Calculated properties

calcium stannate (1 1 0) surface (Cmcm, No. 63), 6.0 Å film / mBEEF / electron affinity 3.26 eV
ordered Sc$_{0.5}$In$_{0.5}$N (P3m1, No. 156) / MACE-MPA-0 (machine-learned potential) / bulk modulus 116 GPa
HfVSnS$_6$ (Cm, No. 8), 2D slab, 1 layer / N12 / ionization potential 5.92 eV
ScAgTe2O8 (Cmmm), (010) surface, 3.6 Å film / DFT-r2SCAN / electron affinity 5.33 eV